| Crystal | Case | Theory | Remark | Local s spin magnetization inside the PAW sphere [electrons] | p spin population ρ_p inside the atom's PAW sphere [electrons] | d-orbital spin population in the atom's PAW sphere [electrons] |
|---|---|---|---|---|---|---|
| amorphous InGaZnO4 (a-InGaZnO4) | In atom (neighbours O at 2.05, 2.15, 2.16, 2.26, 2.26 and 2.29 Å; nearest metal Ga at 3.04 Å; 4.52 Å from the defect) at an O vacancy (charge +1; the missing O was bonded to 1 In, 1 Ga and 1 Zn; nearest metals Ga at 1.8 Å, In at 2.1 Å, Zn at 2.7 Å, Zn at 3.0 Å and Ga at 3.4 Å) | HSE06 on r²SCAN geometries | a learned potential made the glass; this form is never the stable one in HSE06 | 0.002 | 0.000 | 0.000 |